Computed values

With DFT-r2SCAN, we obtain for one impact of a neutral 25 eV H atom on H-terminated Si(100)-(2×1) (one H per dimer atom) (normal incidence at 0 K, aimed 0.1 Å off the highest Si, the path missing an H 1.4 Å above the top by 0.58 Å and a top-level Si by 0.10 Å, when the force on the projectile is largest) (remark: not checked against measurements; the pseudopotentials make the closest collision's repulsion too low; one trajectory, not a mean) a potential energy change ΔE_pot from the resting slab and far-off projectile of 20.74 eV. Calculations on a surface Pd atom (bonded to 9 Pd, and to O of the adsorbate; level with the adsorbate-free surface's top heavy atom) beside intact adsorbed hexafluoroacetylacetone (enol) on bare Pd(111) (coverage 0.95 per nm²) with r²SCAN ΔSCF on r²SCAN+rVV10 geometries (remark: its lab check passed, but had no case like this) yield an EB(Pd 3d5/2) (EF = 0, calibrated to one experimental line) of 335.14 eV, a palladium 3d5/2 core-electron binding energy shift (ΔCEBE) from the same level in the substrate of 0.05 eV, an initial-state contribution to the Pd 3d5/2 core-level shift relative to the substrate peak of 0.03 eV and a screening component of the substrate-referenced palladium 3d5/2 binding-energy shift of 0.02 eV. Calculations on Ni on Si's site at the Si core of the basal 90° Shockley partial in SiC (space group P63mc) (4H polytype, Burgers vector 1/3⟨1-100⟩, line along ⟨11-20⟩, glide plane (0001), core structure: glide set, with the single-period reconstruction, one defect per 12.3 Å of line) with DFT-r2SCAN (remark: not checked against measurements) yield a charge transition level ε(+2/+1) at the dislocation core, relative to the bulk VBM of 0.57 eV, a charge transition level ε(+1/0) at the dislocation core, relative to the bulk VBM of 0.82 eV, a charge transition level ε(0/-1) at the dislocation core, relative to the bulk VBM of 1.24 eV, a bulk defect level (+1/0) above Ev of 0.33 eV, a bulk defect level (0/-1) above Ev of 0.77 eV and a bulk defect level (-1/-2) above Ev of 2.13 eV. With transition-state theory on RPBE with r²SCAN+rVV10's prefactor, we obtain for a lone Al atom adsorbed on Au(111) with both in-plane lattice constants expanded by 3% (remark: not checked against measurements; the search for paths was incomplete; the adatom is metastable, as it's lower once it enters or rearranges the surface; a saddle lies slightly off the traced path) a jump rate per path along the easiest diffusion direction at 25 °C of 2.3e+10 s⁻¹, a jump rate per path along the easiest diffusion direction at 100 °C of 7e+10 s⁻¹ and a jump rate per path along the easiest diffusion direction at 250 °C of 2.5e+11 s⁻¹. With HISS, we obtain for Ag_In in bixbyite In2O3 (space group No. 206) (In site with 6 O ligands, mean bond length 2.19 Å, net spin moment 1 μB when the charge is +1 and 0 μB when it is 0, metastable geometry at charge +1) (remark: such barriers missed their lab check, and real ones can be far lower) a classical electron-capture energy barrier from the crossing of the configuration-coordinate curves, initial charge +1 of 0.48 eV and a nonradiative electron capture barrier in the Marcus approximation, charge state +1 before capture of 0.61 eV. With BEEF-vdW on rescaled rev-vdW-DF2 geometries, we obtain for a single Sn_Si defect 0.4 Å beneath the Si-terminated ZrSi2(021) surface (lattice constants c < a < b) (remark: the same calculation in rev-vdW-DF2 missed its lab check on pure metals; reference state: not fully relaxed) a segregation energy relative to the equivalent site 5.3 Å below the surface (negative if this site is favored) of -1.18 eV. With HSE06 on r²SCAN geometries, we obtain for an O atom (bonded to 1 Ga and 3 Zn; 2.98 Å from the defect) at interstitial H (charge +1; as a hydroxyl; nearest metals Ga at 2.4 Å, Zn at 2.5 Å, Ga at 2.8 Å, Zn at 2.9 Å and Ga at 3.1 Å) in amorphous In-Ga-Zn oxide (In:Ga:Zn = 3:2:1) (remark: such values missed their lab check; a learned potential made the glass) a ¹⁷O quadrupole coupling constant (C_Q) of -2.15 MHz. With DD-PBE0 on r²SCAN geometries, we obtain for one extra La atom in porous carbon-doped silicon oxide (SiCOH) with two methyl groups for each three Si (in charge state +1, mean value across supercells) (remark: not checked against measurements; the glass is a bond-switching model; a lower path may be missing; a saddle is unconfirmed) an overall barrier to travel 10 Å from the most stable position of 3.38 eV. With optB86b-vdW on r²SCAN geometries, we obtain for iron impurity atoms dissolved in MoC (space group No. 187) (chemical-potential range limited by precipitation of the pure elements or by vacancies forming spontaneously, without other compounds as competing phases) (remark: not checked against measurements) an equilibrium interstitial diffusion activation energy Q in the Mo-rich limit, measured from its lowest-energy site of 5.30 eV and an equilibrium interstitial diffusion activation energy Q in the C-rich limit, measured from its lowest-energy site of 5.75 eV. With HSE06 (partly with r²SCAN force constants) + T-matrix and Boltzmann transport, we obtain for Co_Zn in zincite (ZnO) (charge state +1, 4 unpaired electrons, free-carrier scattering neglected, defect concentration 1 × 10²⁰ cm⁻³, directionally averaged) (remark: the same calculation in r2SCAN missed its lab check on dopants that give free carriers; the defect's scattering is probably a little low; leaves out scattering by the defect's spin or reorientation; the change in the bonds probably reaches beyond the atoms calculated) a lattice thermal conductivity (T = 300 K, boundary mean free path Λb = 20 nm) of 10.3 W/(m·K), a lattice thermal conductivity (T = 300 K, boundary mean free path Λb = 100 nm) of 20.4 W/(m·K) and a lattice thermal conductivity (T = 300 K, boundary mean free path Λb = 1000 nm) of 35.3 W/(m·K). With DFT-r2SCAN, we obtain for wurtzite AlN with Ca on 25% of the cation sites and Sn on 25% of the cation sites (stress-free, one quasi-random Al24Ca12Sn12N48 cell, lowest unconstrained path found for polarization reversal in 48 formula units) (remark: not checked against measurements) a ferroelectric switching barrier of 56.3 meV per formula unit. With r²SCAN+rVV10, we obtain for near-interface O vacancy in Si4O5N2/Si(001) (4.7 Å into the amorphous Si4O5N2 from interface 1, total charge 0, reaction: among the atoms of Si-Si + HF, a step that breaks F-H and forms Si-H and Si-F) (remark: one path at one site in one model; a more direct path may be much lower; may include a change elsewhere in the stack; the products have a lower arrangement; not checked against measurements) a reverse barrier of 3.99 eV. Calculations on the reaction O-H* + Si3H8 → O-SiH2(SiH3)* + SiH4 (first ligand exchange) on α-cristobalite SiO2(101) with 4.9 single silanols per nm² (1.63 nm² cell) with HSE06-D3(BJ)//r²SCAN+rVV10 with a CCSD(T) cluster correction (remark: r2SCAN+rVV10 missed its lab check on barriers) yield a forward barrier from the adsorbed state of 1.94 eV, a ΔETS (vs. separated reactants) of 1.37 eV, a reverse activation energy relative to the adsorbed products of 2.81 eV and an overall energy barrier including desorption (largest rise from any state to a subsequent one) of 1.94 eV. With HSE06 ΔSCF on r²SCAN geometries, we obtain for an O atom (neighbours Ga at 1.89 Å (which has 4 O), Zn at 1.92 Å (3 O), Zn at 2.06 Å (4 O), Zn at 2.29 Å (4 O); 2.72 Å from the defect) at an O vacancy (charge +2; the missing O was bonded to 1 Ga and 3 Zn; nearest metals Zn at 2.0 Å, Zn at 2.4 Å, Zn at 2.6 Å, Ga at 2.6 Å and Zn at 3.0 Å) in amorphous gallium zinc oxide with an atomic Ga:Zn ratio of 1:5 (remark: not checked against measurements; a learned potential made the glass; without the cell's charged background, about 0.2 eV higher per unit of positive charge) an O 1s core-level shift (CLS) from the mean O binding energy in the pristine film of 0.52 eV. With r²SCAN + T-matrix and Boltzmann transport, we obtain for a vanadium dopant on a Ga site in ZnInGaO4 (space group No. 160) (ordered approximant, net defect charge +2 e, 1×10²⁶ defects/m³, e-ph scattering omitted) (remark: this method missed its lab check on dopants that give free carriers; the real, disordered material conducts heat much less well) an average phonon-defect scattering rate at 1.5 THz due to the mass difference only of 0.039 ns⁻¹. Calculations on the O_As-H_i associate in zinc-blende GaAs (spin magnetic moments of 1 and 0 μB in charge states +1 and 0, respectively, metastable in charge state 0) with DD-r²SCAN (remark: one charge is never the lowest (negative U); it has rearranged away from the named sites) yield a mass-weighted displacement ΔQ between charge states +1 and 0 of 9.77 amu^½ Å and a maximum atomic displacement between charge states +1 and 0 of 0.77 angstrom. With optB88-vdW//rev-vdW-DF2, we obtain for the reaction SiH3SiHSiH3* → SiH3SiH* + SiH3* on Si/Ti-terminated Ti5Si3(0001) (remark: the same calculation in rev-vdW-DF2 missed its lab check; the program warned about an electronic state; the barrier may be far too high, as the top wasn't joined to the reactant; no saddle, as the path falls straight to the products) a barrier along the proposed path, relative to the adsorbed reactant of 0.57 eV. Calculations on tetragonal (P42/nmc) HfO2 with Y on 6.25% of the cation sites and H on 3.12% of the anion sites (stress-free, one quasi-random Hf30Y2O62H2 cell) with r²SCAN+rVV10 (remark: not checked against measurements) yield a direction-averaged optical permittivity of 4.75. Calculations on an O atom (bonded to 2 In and 1 Ga; 2.90 Å from the defect) at interstitial H (charge -1; as a hydroxyl; nearest metals Zn at 2.4 Å, Zn at 2.5 Å, In at 2.7 Å, In at 2.9 Å and In at 3.0 Å) in amorphous oxide with a metal composition of In:Ga:Zn = 2:1:2 with DFT-r2SCAN (remark: not checked against measurements; a learned potential made the glass; it may ionize in a larger cell; metals trap two of the electrons, and in HSE06 such forms are almost never as stable as charge +1; includes a lasting rearrangement of the glass; without the cell's charged background, about 0.2 eV higher per unit of positive charge; with the core hole its sign may differ) yield an initial-state O 1s core-level binding energy shift relative to the O average in the defect-free film of -0.18 eV and a defect-induced initial-state shift in the O 1s binding energy of the same atom of -0.26 eV. Calculations on Nb on Hf's site next to Sn on Hf's site in monoclinic HfO2 (space group P21/c) (charge -2, spin 1/2, about C1 symmetry, nucleus: Sn with 3 O at 2.15 to 2.25 Å, part of the defect, 3.22 Å from the atom with the most spin) with DD-PBE0 on HSE06 geometries (remark: the isotropic part lacks core polarization) yield an isotropic component of the tin-119 hyperfine tensor of 203 MHz and an A_dip(¹¹⁹Sn) (A∥ = A_iso + 2A_dip) of -1.74 MHz. Calculations on the surface step H2O* + Br* → HBr* + OH* on an Mo(321) slab carrying 6.3 preadsorbed Br atoms per nm² (slab area 1.11 × 10⁻¹⁴ cm² per cell) with r²SCAN+rVV10//rev-vdW-DF2 (remark: the same calculation in rev-vdW-DF2 missed its lab check on clean surfaces' barriers; the saddle has no imaginary mode on a rigid slab; the saddle is mainly another motion than the bond's breaking; it binds differently on the clean surface) yield a TS energy shift, covered minus clean surface, gas-referenced of 0.98 eV. With DFT-HSE06, we obtain for the Ge_Al-Ti_Al associate in wurtzite AlN (most stable geometry for each charge state) (remark: the pair may not be bound; its two charges lie on unlike sites or axes; not checked against measurements) a thermodynamic transition level ε(+2/+1) relative to the valence band maximum at a hydrostatic volumetric strain of -1.5% of 2.923 eV, a thermodynamic transition level ε(+2/+1) relative to the valence band maximum at a hydrostatic volumetric strain of +1.5% of 2.865 eV, a (+2/+1) charge transition level above the VBM at -2% biaxial strain in the (001) plane of 3.140 eV, a (+2/+1) charge transition level above the VBM at +2% biaxial strain in the (001) plane of 2.641 eV, a (+2/+1) charge transition level above the VBM at -1% strain under uniaxial stress along [100], most favorable defect orientation of 2.941 eV and a (+2/+1) charge transition level above the VBM at +1% strain under uniaxial stress along [100], most favorable defect orientation of 2.841 eV. With HSE06 ΔSCF on r²SCAN+rVV10 geometries, we obtain for a surface Zr atom (bonded to 6 O, and to O of the adsorbate; 1.6 Å below the adsorbate-free surface's top heavy atom; one of 2 alike) beside intact adsorbed Si(OEt)4 on hydroxyl-covered monoclinic ZrO2(-111) with a bridging OH density of 4.5 × 10¹⁴ cm⁻² (adsorption density 0.75 nm⁻²) (remark: its lab check passed, but had no case like this; its calibration, in a metal, may not carry over; a bond of the surface opens; less sure for a transition metal in a compound) a binding energy Eb of the zirconium 3d5/2 level with respect to the vacuum level of the surface without adsorbates (calibrated to one measured line) of 186.25 eV. With r²SCAN molecular dynamics, we obtain for one impact of a neutral 15 eV He atom on bare W(100) (incident along the normal, on a line that passes 1.86 Å from W at the top and 1.91 Å from W at the top, slab at 0 K, depths below the host's highest atom, negative above it) (remark: one trajectory, not a mean) a kinetic energy of the projectile at t = 16.6 fs of 5.52 eV, a kinetic energy of the projectile at t = 20.2 fs of 6.90 eV, a kinetic energy of the projectile at t = 23 fs of 0.89 eV, a kinetic energy of the projectile at t = 51.5 fs of 1.76 eV, a kinetic energy of the projectile at t = 115.7 fs of 0.88 eV and a kinetic energy of the projectile at t = 178.3 fs of 0.58 eV.